Computed values

When orthorhombic Sr<sub>2</sub>BeO<sub>3</sub> (Cmce) is calculated with the RPA on formation and cohesion (on r2SCAN's orbitals), the formation energy by the RPA is -3.03 eV per atom and the cohesive energy by the RPA is 5.30 eV per atom.
When tetragonal FeZn (P4/nmm) is calculated with DFT-r2SCAN, the largest atomic moment is 2.75 μB, the magnetisation is 0.00 T, the size of the spin polarisation at Fermi level is 0.00 % and the lead of parallel spins over the best other order is -54 meV per magnetic atom.